Simulation summary

Task: estimate the RPBE result for HF adsorbed on bare tetragonal W2N(001), of the β-Mo2N type (coverage 0.68 per nm², intact) (remark: the surface is metastable, as it has a lower form; at best metastable, as a reacted form is lower in r2SCAN+rVV10).
Answer: shortest bond from adsorbate F to surface W 2.55 Å

Q: What does vdW-DF2 give for SiMe3F adsorbed on bare W(110) (molecular adsorbate, areal density 0.88 nm⁻²)?
A: The shortest bond from adsorbate F to surface W is 2.49 Å.